First-principles data

monoclinic Al7BN8 (space group #8), carbon at an interstitial site (C_i), alloy with an ordered atomic arrangement | r2SCAN | QTAIM charge of the C atom with the defect in the +1 charge state 0.03 e
gas-phase protolysis WH2Cp2 + HBr → WH2CpBr + CpH | ωB97X-D3(BJ) | d(W-C) for the reacting bond of reactant 1 2.22 angstrom | Mayer bond index for the W-C bond that reacts in the first reactant 2.46 | Hirshfeld charge of W in the first reactant 0.17 e | second reactant's reacting H–Br bond length 1.42 angstrom | Mayer bond order of the reacting H-Br bond in the second reactant 0.99